Calculations on a Nb substitutional on Ta (Nb<sub>Ta</sub>) in TaTiSi<sub>2</sub> (P-6m2) (on 1 of 9 sublattice sites) with PET-OMAD-S (machine-learned potential) (remark: doubtful) yield a substitution energy of -0.09 eV.
With PET-OMat-S (machine-learned potential), we obtain for a Hf substitutional on Ti (Hf<sub>Ti</sub>) in TiMg<sub>2</sub>GeO<sub>6</sub> (R3) (on 1 of 4 sublattice sites) a substitution energy of -1.01 eV.
Calculations on Cs substituting for Rb in RbCdScN2 (Pmm2) (1 in 6) with MACE-MPA-0 (machine-learned potential) yield a substitution energy of 0.01 eV.
Calculations on Ta substituting for W in WMoS3Se (P3m1) (1 in 4) with r2SCAN meta-GGA (remark: doubtful: it includes the strain energy of another functional's geometry) yield a substitution energy of -0.97 eV.